DFT results

Formula, Symmetry, Functional, Electron effective mass m* [mₑ]
C2H4Ba2F2O6S2, P21/c, r2SCAN+rVV10, 1.10